{"formula": "amorphous Al2O3 surface with an OH density of 7.2 nm⁻²", "case": "reaction SiPh(OMe)3 → SiPh(OMe)2* + OMe* (with one of the surface's OH pulled off it and onto the Si, so that the unit has no bond to the surface; SiPh(OMe)3 = trimethoxy(phenyl)silane), cell footprint 2.22 nm²", "xc": "r2SCAN+rVV10", "remark": "one patch of a glass that a learned potential made; the slab has a lower form", "net Bader charge of the reacting Al atom at the TS [e]": 2.59, "net Bader charge of the reacting Si atom at the TS [e]": 3.24}